{"formula": "MoP", "sg": "P-6m2", "case": "+3.6% biaxial strain in the (0001) plane, other dimensions held", "xc": "PBE", "average nearest-neighbor distance ⟨dNN⟩ [Å]": 2.511, "shortest center-to-vertex distance in the P coordination polyhedron [Å]": 2.511, "largest P–ligand distance in the first coordination shell [Å]": 2.511}
{"formula": "K2AuFeH6", "sg": "P4/mmm", "xc": "PBE", "volume [Å^3/atom]": 13}